Computed values

Calculations on Y8CP3S3 (R-3m) with r²SCAN yield a worst-axis ρ0λ of 26.3 ×10⁻¹⁶ Ω m². With r²SCAN, we obtain for Ru5Sc2GeB2 (P4/mbm, tetragonal) a worst-axis ρ0λ of 19.5 ×10⁻¹⁶ Ω m². With r²SCAN, we obtain for Hf4GeSe5 (C2/m, monoclinic) a worst-axis ρ0λ of 71.0 ×10⁻¹⁶ Ω m². Calculations on lanthanum manganese nickel germanide (LaMnNiGe2) (I-4m2, tetragonal) with r²SCAN yield a worst-axis ρ0λ of 25.0 ×10⁻¹⁶ Ω m² and a spin polarization P of the electric current of 80 %.